Computed values

Within r2SCAN+SOC, Zr-site Hf (Hf$_{Zr}$) in hexagonal Zr$_2$GaN [P6$_3$/mmc] (1 in every 16 substituted) is found to have a near-Fermi-level density of states (DOS, window half-width ≈ 0.4 eV) of 0.344 states/eV per atom.
orthorhombic Ti$_2$AlO$_5$ [Cmcm] was studied in DFT-LDA, where its near-Fermi-level density of states (DOS, window half-width ≈ 0.4 eV) equals 0.454 states/eV per atom.
Within DFT (PBEsol), Sb at the Au position (SbAu) in monoclinic AuMn2CrN [P2, no. 3] (1 in 6) (remark: doubtful) is found to have a near-Fermi-level density of states (DOS, window half-width ≈ 0.4 eV) of 0.852 states/eV per atom, a spin polarization P close to the Fermi level of -1.95 %, a total spin moment m$_s$ of the cell of 4.483 μ_B and a maximum atom-resolved spin moment of 2.671 μ_B.
Within DFT (PBEsol), a neutral C interstitial defect (C$_{i}$) in tetragonal Y$_2$PdAg [P4/mmm] (supercell size: 32 atoms) is found to have a near-Fermi-level density of states (DOS, window half-width ≈ 0.4 eV) of 0.685 states/eV per atom.
cubic Sc$_2$FePt [Fm$\bar{3}$m] was studied in HSE12s, where its near-Fermi-level density of states (DOS, window half-width ≈ 0.4 eV) equals 0.188 states/eV per atom.
monoclinic NbSnS$_3$Se [Pm] was studied in hybrid DFT (HSE06), where its near-Fermi-level density of states (DOS, window half-width ≈ 0.4 eV) equals 0.272 states/eV per atom.
Neutral antisite Rh on the La sublattice (Rh$_{La}$) in rhombohedral La$_2$Rh$_3$Al [R$\bar{3}$m] (supercell size: 24 atoms) was studied in hybrid DFT (HSE06), where its near-Fermi-level density of states (DOS, window half-width ≈ 0.4 eV) equals 0.353 states/eV per atom.
Within mBEEF, Cr-site vanadium (site 2 of 4) in trigonal Ta$_3$WCr$_8$ [P3m1] (1 in every 24 substituted) is found to have a near-Fermi-level density of states (DOS, window half-width ≈ 0.4 eV) of 1.053 states/eV per atom.
Neutral antisite Rh on the Ru sublattice (Rh$_{Ru}$) in tetragonal RuRh$_2$Al$_3$ [P4/mmm] (supercell size: 24 atoms) was studied in DFT (PBEsol), where its near-Fermi-level density of states (DOS, window half-width ≈ 0.4 eV) equals 0.246 states/eV per atom.
Nb-site Sb (Sb$_{Nb}$) in hexagonal NbMoSe$_2$Te$_2$ [P$\bar{6}$m2] (1 in every 4 substituted) was studied in rev-vdW-DF2, where its near-Fermi-level density of states (DOS, window half-width ≈ 0.4 eV) equals 0.425 states/eV per atom.
Within hybrid DFT (HSE06), hexagonal YPdSn [P$\bar{6}$2m] is found to have a near-Fermi-level density of states (DOS, window half-width ≈ 0.4 eV) of 0.310 states/eV per atom, a Voigt–Reuss–Hill shear modulus of 47.57 GPa, a modulus of elasticity (Hill average) of 123.4 GPa, a C$_{11}$ of 166.2 GPa, a C$_{12}$ of 58.04 GPa and a C$_{13}$ of 84.70 GPa.
Within TM, Nb substituting for Ta (12-fold site) in Ta3B4 [Immm] (1 in 15) is found to have a near-Fermi-level density of states (DOS, window half-width ≈ 0.4 eV) of 0.274 states/eV per atom.
Bismuth incorporated on the aluminum sublattice in tetragonal Pt$_{3}$Al [P4/mbm, tetragonal] (1 out of 8) was studied in GAM, where its near-Fermi-level density of states (DOS, window half-width ≈ 0.4 eV) equals 0.563 states/eV per atom.
Within DFT (r2SCAN), monoclinic CuAgIn$_2$Te$_4$ [Pm] is found to have a near-Fermi-level density of states (DOS, window half-width ≈ 0.4 eV) of 0.145 states/eV per atom and an enthalpy of mixing ΔH$_{mix}$ from the R3m end members CuInTe$_2$ and AgInTe$_2$ of 0.367 meV/atom.
Within r2SCAN+rVV10, Pt-site Ni (Ni$_{Pt}$) (site 2 of 3) in monoclinic Ti$_4$CoPt$_3$Si$_4$ [Pm] (1 in every 6 substituted) is found to have a near-Fermi-level density of states (DOS, window half-width ≈ 0.4 eV) of 0.532 states/eV per atom.
Within hybrid DFT (HSE06), Y-site Lu (Lu$_{Y}$) (site 2 of 2) in rhombohedral SrY$_4$Se$_5$ [R$\bar{3}$m] (6.25% Lu substitution) is found to have a near-Fermi-level density of states (DOS, window half-width ≈ 0.4 eV) of 0.349 states/eV per atom.